Simulation summary

At the rev-vdW-DF2 level, AlF* → Al* + F* on Ru(0001) (remark: this method missed its lab check) shows a forward barrier E$_{a}$,fwd, referenced to the adsorbed reactant of 1.83 eV and an E$_{TS}$ − E(gas-phase reactant) of -1.07 eV.
According to RPBE//rev-vdW-DF2, the dissociation step *CF$_{3}$CO → *CF$_{3}$ + *CO on O/Rh(111) with 6.0 O atoms per nm² already on the surface (supercell area of 1.01 nm²) (remark: the layer rearranges into a higher form than its reference, and a lower one may exist) has a forward barrier E$_{a}$,fwd, referenced to the adsorbed reactant of 1.43 eV, a reverse activation energy relative to the separately adsorbed products of 2.40 eV and a change in transition-state energy from the clean surface, with both energies relative to the gas of 0.50 eV.
According to optB88-vdW//rev-vdW-DF2, Mo(CO)(NO)* dissociation into Mo(NO)* and CO* on Mo(110) (remark: the same calculation in rev-vdW-DF2 missed its lab check) has a forward barrier E$_{a}$,fwd, referenced to the adsorbed reactant of 1.22 eV.
According to r2SCAN+rVV10//rev-vdW-DF2, BCl$_{3}$* → BCl$_{2}$* + Cl* on Ir(111) (remark: the same calculation in rev-vdW-DF2 missed its lab check) has a forward barrier E$_{a}$,fwd, referenced to the adsorbed reactant of 0.09 eV and an E$_{TS}$ − E(gas-phase reactant) of -1.50 eV.